## Na2Li5Cu2Cl11 (P-1)
r²SCAN results
remark: the magnetic order is undecided
net moment: 0.1 μB/atom

## CsNa2Bi3F12 (P3)
GGA-PBE results
net moment: 0.0 μB/atom

## tetragonal Sr$_4$Ti$_3$O$_{10}$ (I4/mmm)
GGA-PBE results
energy of formation: -3.1 eV/atom

## trigonal Eu$_2$Bi$_2$Te$_2$S$_3$ (P$\bar{3}$m1)
r2SCAN+rVV10 results
remark: the magnetic order is undecided
largest atomic moment: 6.79 μB
magnetisation: 0.62 T
size of the spin polarisation at Fermi level: 80 %
lead of parallel spins over the best other order: 0.0 meV per magnetic atom

## MnCrO3 (P-1)
r2SCAN+U results
density: 5.14 g/cm³

## hexagonal LaRh$_3$Ge$_2$ (P6/mmm)
r²SCAN results
energy of formation: -0.9 eV/atom

## rhombohedral Li$_2$MnI$_6$ (R$\bar{3}$)
r2SCAN+rVV10 results
volume: 32 Å³/atom

## PtBr2 (R-3m)
HSE06+D3 results
energy of formation: -0.3 eV/atom
observed: PtBr2 (phase not stated): formation enthalpy -82 kJ/mol (298 K)